Computed values

## ScLu₂Li₃Te₆ [P3̄1m, No. 162]
DFT (LDA) results
formation energy referenced to the P3̄m1 phases of LiLuTe₂ and LiScTe₂: 2.689 meV/atom